DFT results

When MgGeSi2N4 (I-4) is calculated with DFT-LDA, the atomic volume is 11.2 Å3/atom. When NiCu2Ru (P4/mmm) is calculated with PET-OMat-S (machine-learned potential), the lowest zone-centre optic mode frequency (negative when imaginary) is 164.4 cm-1. We ran DFT (PBE) on K2PbTiO4 (I-4m2) and found that its density ρ is 5.158 g/cm3, its average nearest-neighbor distance is 2.257 Å, its unit-cell parameter a is 4.895 Å, its cell parameter along the c axis is 10.68 Å and its avg. NN distance at the K site (4 neighbors) is 2.514 Å. When CHfSiO6 (P1) (+1% biaxial strain in the (100) plane) is calculated with PET-OMat-S+D3(BJ) (machine-learned potential), the E$_{strained}$ − E$_{unstrained}$ is 1.820 meV atom⁻¹ and the average in-plane stress (tensile positive) is 2.399 GPa. We ran rev-vdW-DF2 on the copper gallium chloride CuGaCl$_{4}$ (Cmmm, No. 65) (pressurized to 6 GPa) (remark: doubtful: the gap is so narrow that the bands may be inverted) and found that its m$_{h}$* (harmonic average over directions) is 1.942 mₑ. We ran DFT (PBEsol) on the strontium hafnium ruthenium silicide SrHfRu$_{6}$Si$_{4}$ (P6/mmm, No. 191) and found that its enthalpy of formation is -0.43 eV/atom. We ran PBE+D3(BJ) on the molybdenum rhenium sulfide MoReS$_{4}$ (P$\bar{6}$m2, No. 187) (pressurized to 2 GPa) and found that its unit-cell parameter a is 3.114 Å, its cell parameter along the c axis is 11.72 Å, its density ρ is 6.926 g/cm3, its average nearest-neighbor distance is 2.392 Å, its shortest bond length from Mo to its first coordination sphere is 2.392 Å and its longest Mo–neighbour distance in the first coordination sphere is 2.392 Å. We ran WC on CaC2-type LaC$_{2}$ (ε_[001] = +1.6%, uniaxial) (remark: without LO-TO splitting) and found that its highest phonon wavenumber at q = 0 (without LO–TO splitting) is 1616 cm-1. When the lanthanum lutetium aluminum oxide LaLuAl$_{2}$O$_{6}$ (R32, No. 155) is calculated with r2SCAN meta-GGA, the m$_{h}$* (harmonic average over directions) is 0.970 mₑ. When the rubidium yttrium fluoride RbYF$_{4}$ (R$\bar{3}$m, No. 166) (using the KYF$_{4}$ cell parameters) is calculated with DFT (PBEsol), the lowest zone-centre optic mode frequency (negative when imaginary) is 71.31 cm-1. We ran HSE06@PBE on HfSnSi$_{2}$O$_{8}$ (I$\bar{4}$m2, No. 119) and found that its computed bandgap is 4.40 eV. When the cobalt platinum nickel silicide CoPt$_{2}$NiSi$_{4}$ (Pm, No. 6) (pressurized to 3 GPa) is calculated with r2SCAN meta-GGA, the unit-cell parameter a is 5.256 Å, the b is 3.436 Å, the cell parameter along the c axis is 5.837 Å, the density ρ is 9.768 g/cm3, the average nearest-neighbor distance is 2.309 Å and the shortest bond length from Ni to its first coordination sphere is 2.250 Å. We ran BLYP on the zirconium ruthenium nitride ZrRuN$_{2}$ (R$\bar{3}$m, No. 166) (+2.4% [0001]/[1$\bar{1}$00] shear strain) and found that its computed direct band gap is 0.573 eV. We ran r2SCAN meta-GGA on intermetallic AgAuSn$_{6}$Bi$_{2}$ (P2, No. 3) and found that its density of states within about 0.2 eV of the Fermi energy is 0.381 states/eV per atom. When the lanthanum aluminum gallium oxide La$_{2}$AlGaO$_{6}$ (R$\bar{3}$, No. 148) (pressurized to 15 GPa) is calculated with PET-OMAD-S (machine-learned potential), the atomic volume is 10.6 Å3/atom. We ran PET-MAD-S 1.6 (machine-learned potential) on ordered Hf$_{0.75}$Ti$_{0.25}$N (Cmmm, No. 65) and found that its atomic volume is 11.2 Å3/atom. When HfTa2W4N7 (C2/m) is calculated with SevenNet-0 (machine-learned potential), the bulk modulus K is 295 GPa. We ran DFT (PBE) on orthorhombic Rb2KCs3Cl3Br3 (Cmm2) ((010) in-plane biaxial strain of +1.2%) and found that its unit-cell parameter a is 5.973 Å, its b is 17.52 Å, its cell parameter along the c axis is 8.482 Å, its density ρ is 3.571 g/cm3, its average nearest-neighbor distance is 3.545 Å and its shortest bond length from Rb to its first coordination sphere is 3.498 Å. We ran DFT (PBE) on the scandium lead tantalum oxide ScPb$_{2}$TaO$_{6}$ (Amm2, No. 38) (under biaxial strain of -1% in the (001) plane) and found that its atomic volume is 14.0 Å3/atom. When Cd2CrMnF10 (P21/c) is calculated with r2SCAN meta-GGA, the net spin moment is 0.50 Bohr magnetons per atom. We ran DFT (PBEsol) on the titanium bromide TiBr$_{2}$ (Fm$\bar{3}$m, No. 225) and found that its density ρ is 4.981 g/cm3, its average nearest-neighbor distance is 2.822 Å, its unit-cell parameter a is 6.518 Å and its avg. NN distance at the Br site (10 neighbors) is 3.084 Å. As measured, TiBr2 (CdI2 type, P-3m1) has a density of 4.66 g/cm³ (X-ray diffraction). We ran PBEsol+D3 on the magnesium zinc selenide Mg$_{5}$ZnSe$_{6}$ (Cmmm, No. 65) and found that its atomic volume is 19.8 Å3/atom. When the barium magnesium titanium oxide BaMgTi$_{2}$O$_{6}$ (Pmm2, No. 25) is calculated with DFT (PBE) (remark: doubtful), the m$_{h}$* (harmonic average over directions) is 1.606 mₑ. When an atomically thin sheet of ordered TaSe$_{1.5}$S$_{0.5}$ is calculated with r2SCAN meta-GGA, the density of states within about 0.2 eV of the Fermi energy is 0.643 states/eV per atom. We ran DFT-LDA on the magnesium antimonide Mg$_{3}$Sb$_{2}$ (P$\bar{3}$m1, No. 164) (ε_[0001] = -1.6%, uniaxial) and found that its computed bandgap is 0.00 eV. In experiments on unstrained Mg3Sb2 (α, P-3m1), the band gap is 0.82 eV (298 K). We ran DFT (PBE) on ZrGe$_{2}$SiO$_{8}$ (C2, No. 5) (under biaxial strain of +1.5% in the (001) plane) and found that its E$_{strained}$ − E$_{unstrained}$ is 0.603 meV atom⁻¹ and its average in-plane stress (tensile positive) is 0.351 GPa. We ran GW (G₀W₀@PBE) on Al3PAsSb (P3m1) and found that its computed direct band gap is 1.119 eV. We ran DFT (PBEsol) on Sn5Ge7Si4 (P3m1) and found that its atomic volume is 25.5 Å3/atom. When GeBiSbS$_{4}$ (R3m, No. 160) is calculated with PET-OMat-S (machine-learned potential) (remark: doubtful: it includes the strain energy of another functional's geometry), the enthalpy of formation is 0.00 eV/atom. We ran optB88-vdW on NiAs-type TiS (ε_[0001] = +0.5%, uniaxial) and found that its density of states within about 0.2 eV of the Fermi energy is 0.611 states/eV per atom and its Fermi velocity averaged over the Fermi surface is 2.607 10⁵ m/s. When Hg5Se4Te (Imm2) is calculated with PET-OMAD-S (machine-learned potential), the enthalpy of formation is -0.18 eV/atom. We ran DFT (PBEsol) on the strontium scandium zirconium oxide SrSc$_{2}$ZrO$_{6}$ (P4/mmm, No. 123) (remark: doubtful) and found that its m$_{h}$* (harmonic average over directions) is 0.912 mₑ.